Ag1 Rh1 Sr4 (C2/c) / r2SCAN+D3(BJ)-ATM / volume 34.6 Å³ per atom
ordered CuIn1.5Ga1.5P2S2 (I222) / PBEsol / volume 21.0 Å³ per atom
Pd3 Rh2 (R-3m) / PET-OMat-S (machine-learned potential) / volume 14.8 Å³ per atom
ordered Mg0.125Cd0.125Hg0.5Zn0.25Te (Cm) / r2SCAN / volume 33.5 Å³ per atom
In1 Li2 Sb1 Se4 (I-4m2) / MACE-MPA-0 (machine-learned potential) / volume 22.7 Å³ per atom
ordered Si2Se0.75S0.25 (Cm) / r2SCAN+rVV10 / volume 22.4 Å³ per atom
Cu1 N1 Zr3 (Cmcm) / PBEsol / volume 16.1 Å³ per atom
C1 Ga2 Ti6 (Fm-3m) / mBEEF (remark: doubtful) / volume 15.1 Å³ per atom
Ba1 O6 Ru1 Sr1 Ti1 (F-43m) / HSE06 / volume 12.2 Å³ per atom
Cl6 Ge1 Li1 Na1 Pb1 (R3) / r2SCAN / volume 26.9 Å³ per atom
Mg3CdHf4Bi4 (Amm2) / r2SCAN / volume 24.3 Å³ per atom
Cs2 H5 N1 (Cm) / BLYP+D3(BJ) (remark: doubtful: it relaxed to a cell whose proportions differ from the given one's by over 8%) / volume 19.6 Å³ per atom